Computed values

With HSE12s, we obtain for HfSi2Ta3 (Fmm2, no. 42) a mean density of states in a window of roughly ±0.4 eV centred on E_F of 0.452 states/eV per atom.

With HSE06, we obtain for a neutral Te-site vacancy (V_Te) (site 4 of 5) in Pt5SSe4Te5 (P3m1, no. 156) (45-atom host supercell) a mean density of states in a window of roughly ±0.4 eV centred on E_F of 0.259 states/eV per atom.

With HSE12, we obtain for BaPt4Ge12 (Im-3) a mean density of states in a window of roughly ±0.4 eV centred on E_F of 0.406 states/eV per atom.

Calculations on neutral interstitial Ir (Ir_i) in GaIr4Y4 (C2/m, no. 12) (27-atom host supercell) with optB88-vdW yield a mean density of states in a window of roughly ±0.4 eV centred on E_F of 0.573 states/eV per atom.

With SOGGA11, we obtain for Cu7O12Y (Im-3, no. 204) a mean density of states in a window of roughly ±0.4 eV centred on E_F of 0.416 states/eV per atom.

Calculations on a neutral Rb-site vacancy (V_Rb) in F6KPdRb2 (I4/m, no. 87) (30-atom host supercell) with r2SCAN yield a mean density of states in a window of roughly ±0.4 eV centred on E_F of 0.345 states/eV per atom.

With PBEsol, we obtain for L1₁-ordered CuPt a mean density of states in a window of roughly ±0.4 eV centred on E_F of 0.534 states/eV per atom.

With r2SCAN+D3(BJ)-ATM+SOC, we obtain for a neutral Al antisite on the Mg site (Al_Mg) (14-fold site) in AlLa5Mg4 (P4/mmm, no. 123) (40-atom host supercell) a mean density of states in a window of roughly ±0.4 eV centred on E_F of 0.914 states/eV per atom.

With PBEsol, we obtain for Pt substituting for W (Pt_W) in tungsten diarsenide (C2/m, no. 12) (Pt doping level: 5%) a mean density of states in a window of roughly ±0.4 eV centred on E_F of 0.400 states/eV per atom.

With GAM, we obtain for Ca2CuGa4Pt3 (P-4m2, no. 115) a mean density of states in a window of roughly ±0.4 eV centred on E_F of 0.475 states/eV per atom.

Calculations on a neutral N-site vacancy (V_N) (site 2 of 5) in C3N5Ta3W5 (Pm, no. 6) (32-atom host supercell) with HSE06 yield a mean density of states in a window of roughly ±0.4 eV centred on E_F of 0.310 states/eV per atom.

With r2SCAN, we obtain for C substituting for N (C_N) (next to 5 Hf and 1 Zr) in Hf3N4Zr2 (C2/m, no. 12) (C doping level: 12.5%) a mean density of states in a window of roughly ±0.4 eV centred on E_F of 0.370 states/eV per atom.

Calculations on Pd substituting for Co (Pd_Co) (site 1 of 3) in Co4NbW (P-3m1, no. 164) (site fraction 1/24) with OFR2 yield a mean density of states in a window of roughly ±0.4 eV centred on E_F of 1.470 states/eV per atom.

Calculations on a neutral Al antisite on the Cu site (Al_Cu) (next to 4 Al, 6 Cu and 2 Ti) in AlCu2Ti (P2/m, no. 10) (36-atom host supercell) with HSE06 yield a mean density of states in a window of roughly ±0.4 eV centred on E_F of 0.560 states/eV per atom.

With MS-B86bl, we obtain for a neutral Mg-on-Sb antisite in Mg2Pt5Sb (Pbam) (32-atom cell) a mean density of states in a window of roughly ±0.4 eV centred on E_F of 0.273 states/eV per atom.

Calculations on Cd substituting for In in ZnIn2 (Fm-3m) (1 in 16) with HSE06 (remark: doubtful) yield a mean density of states in a window of roughly ±0.4 eV centred on E_F of 0.313 states/eV per atom.

With TM, we obtain for Ge substituting for Nb (Ge_Nb) in IrNb3 (Pm-3n, no. 223) (site fraction 1/24) a mean density of states in a window of roughly ±0.4 eV centred on E_F of 0.727 states/eV per atom.

With OFR2, we obtain for Co3OsV4 (Im-3m, no. 229) a mean density of states in a window of roughly ±0.4 eV centred on E_F of 0.830 states/eV per atom, a degree of spin polarisation around E_F of 57.93 % and a highest spin moment of any atom of 1.323 μB.

Calculations on a neutral Ge-site vacancy (V_Ge) in Co3GaGe2 (P6/mmm, no. 191) (36-atom host supercell) with LDA yield a mean density of states in a window of roughly ±0.4 eV centred on E_F of 0.980 states/eV per atom, a degree of spin polarisation around E_F of -32.44 % and a highest spin moment of any atom of 0.827 μB.

With r2SCAN+SOC, we obtain for TaNb5Ga2N2 (Amm2) a mean density of states in a window of roughly ±0.4 eV centred on E_F of 0.431 states/eV per atom.

Calculations on Ge substituting for C (Ge_C) in rock-salt tantalum carbide (Fm-3m, no. 225) (site fraction 1/27) with r2SCAN yield a mean density of states in a window of roughly ±0.4 eV centred on E_F of 0.301 states/eV per atom.

Calculations on a neutral C interstitial in LaAg8Zn4 (C2/m) (26-atom cell) with PBEsol yield a mean density of states in a window of roughly ±0.4 eV centred on E_F of 0.371 states/eV per atom.

Calculations on a neutral Hf-site vacancy (V_Hf) in AgHfZr4 (P4/mmm, no. 123) (24-atom host supercell) with TM yield a mean density of states in a window of roughly ±0.4 eV centred on E_F of 1.135 states/eV per atom.

Calculations on Al substituting for Sn (Al_Sn) in HfSnTe4 (P3m1, no. 156) (site fraction 1/4) with r2SCAN+rVV10 yield a mean density of states in a window of roughly ±0.4 eV centred on E_F of 0.315 states/eV per atom.

Calculations on Nb6Sn6Sr (P6/mmm, no. 191) with r2SCAN yield a mean density of states in a window of roughly ±0.4 eV centred on E_F of 0.514 states/eV per atom.

With LDA, we obtain for AlPu3 (P4mm, no. 99) a mean density of states in a window of roughly ±0.4 eV centred on E_F of 2.571 states/eV per atom and a highest spin moment of any atom of 3.409 μB.

With HSE06, we obtain for Ga substituting for Si (Ga_Si) in ThSi2-type yttrium disilicide (I41/amd, no. 141) (site fraction 1/36) a mean density of states in a window of roughly ±0.4 eV centred on E_F of 0.346 states/eV per atom.

With optB86b-vdW, we obtain for CaRu6P4 (P-6m2) a mean density of states in a window of roughly ±0.4 eV centred on E_F of 0.597 states/eV per atom.

Calculations on a neutral Al vacancy in YGaAl2 (P4/mmm) (32-atom cell) with HSE06 yield a mean density of states in a window of roughly ±0.4 eV centred on E_F of 0.283 states/eV per atom.

With v2-sregTM, we obtain for In3Se4 (R-3m, no. 166) a mean density of states in a window of roughly ±0.4 eV centred on E_F of 0.203 states/eV per atom.

With PBEsol, we obtain for a neutral C-site vacancy (v_C) (next to 3 Ta and 3 V) in C3Nb3TaV2 (P3m1, no. 156) (36-atom host supercell) a mean density of states in a window of roughly ±0.4 eV centred on E_F of 0.672 states/eV per atom.

With PBEsol, we obtain for a neutral Fe vacancy (site 2 of 3) in Mn3Fe3Ga2 (Pmmm) (32-atom cell) a mean density of states in a window of roughly ±0.4 eV centred on E_F of 0.948 states/eV per atom, a degree of spin polarisation around E_F of 10.99 %, a total spin magnetic moment of the cell of 45.31 μB and a highest spin moment of any atom of 2.180 μB.